Simulation summary

According to PBEsol, Al_{Ti}^× in tetragonal Al5Ni2TaTi2 (space group P4/mbm) (40 atoms per supercell) has an average DOS within approximately ±0.4 eV of the Fermi level of 0.621 states/eV per atom. At the optB88-vdW level, the (110) surface of CuAsO4 (space group I41md) (4.5 Å film) shows an EA of 7.54 eV. According to r2SCAN, V_{C}^× in trigonal Ti2Hf4CN5 (space group P3m1) (48 atoms per supercell) has a mean radial shift ⟨Δr⟩ of the defect's first neighbours (negative if inward) of 0.047 Å and a maximum host-atom displacement Δr_max of 0.050 Å. According to SOGGA11, Ag_{Mg} (site 3 of 3) in orthorhombic Sn3Mg4Ba2Ge (space group C222) (site fraction 1/12) (remark: doubtful: it includes the strain energy of another functional's geometry) has a substitution energy E_sub of 0.54 eV. According to SCAN+rVV10, triclinic CdCs2GeSO3 (space group P1) (remark: doubtful: it includes the strain energy of another functional's geometry) has a formation energy from the elements of -1.60 eV per atom. According to r²SCAN+rVV10, N substituting for S (next to 2 Mo and 1 W) in a sheet of WMoS2Se2 (1 in 12) has a substitution energy E_sub of 1.97 eV. According to MS-B86bl, the (11-20) surface of Ca2BiSb (space group R3m) (7.3 Å film) (remark: doubtful: it includes the strain energy of another functional's geometry) has a specific surface energy of 0.63 J m-2. At the SOGGA level, tetragonal TiZr4Hf2Sc (space group P4/mmm) shows an average DOS within approximately ±0.4 eV of the Fermi level of 1.421 states/eV per atom. According to r2SCAN, the (0001) surface of Au2In3 (space group P63/mmc) (13.2 Å film) (remark: doubtful) has an average DOS within approximately ±0.2 eV of the Fermi level of 0.372 states/eV per atom. According to PET-OMat-S (machine-learned potential), monoclinic ordered Sn0.3125Ge0.3125Si0.375 (space group Cm) has a Voigt–Reuss–Hill shear modulus of 34.09 GPa, a Hill-averaged Young's modulus of 84.44 GPa, a ν (Hill average) of 0.238 and an empirical Vickers hardness estimate of 5.148 GPa. At the r2SCAN level, Na_{i}^× in trigonal sodium hexafluorozirconate(IV) (space group P-31m) (27 atoms per supercell) shows a calculated max. energy gap near EF of 7.372 eV and a calculated HOMO-LUMO gap of 0.000 eV. According to HSE12+SOC, a film with its surfaces parallel to the (010) planes of Au2La3As4 (thickness ≈ 8 Å, indices referred to the ordered cell, Sb substituted for the outermost As) has a WF of 4.35 eV.